First-principles data

a free-standing (110) film of 6 cation layers cut from tetragonal (P42/nmc) Hf0.5Zr0.5O2, indexed on a 3.6 × 3.6 × 5.2 Å cell, Hf and Zr in alternate planes, with 2 × (O replaced by NH) on each face per 26 Å² cell | HSE06 on r2SCAN+rVV10 geometries (remark: not checked against measurements; it may have no barrier to the lower form; sensitive to the arrangement of H; only metastable; the k-mesh can miss a band edge) | E_vac − E_VBM averaged over both surfaces 5.98 eV | χ (mean of both faces) 1.77 eV | computed energy gap (counting any surface states) 4.21 eV
free-standing (001) slab of polar orthorhombic (Pca21) HfO₂ with 6 cation layers, c-axis polarization, 1×2 surface periodicity, positive face gaining and negative face losing 1 O²⁻ per 52 Å² | r2SCAN+rVV10 (remark: the same calculation in HSE06 missed its lab check; the k-mesh can miss a band edge) | IE from the bulk valence band edge (P⁺ face) 7.65 eV | ionization energy (IE) from the bulk VBM at the face with negative polarization charge 8.16 eV
substrate-free ZrO₂ film 8 cation layers thick, cut parallel to the (1̄01) plane of the monoclinic P21/c crystal, with 5 adsorbed H₂O per face in a 35 Å² surface unit cell | one-shot HSE06 on r2SCAN+rVV10 orbitals and geometries (remark: not checked against measurements; some molecules are loosely bound and turn easily; sensitive to the arrangement of H; the k-mesh can miss a band edge) | E_vac − E_VBM averaged over both surfaces 7.01 eV | χ (mean of both faces) 1.62 eV | computed energy gap (counting any surface states) 5.39 eV